{"compound": "MgPb2SSe2", "space_group": "Cmc21", "system": "on the lattice of MgHg2SSe2", "method": "HISS", "computed band gap [eV]": 0.46}
{"compound": "cubic YGaF6", "space_group": "Fm-3m", "system": "+1% (001) biaxial strain", "method": "GGA-PBEsol", "computed band gap [eV]": 6.54}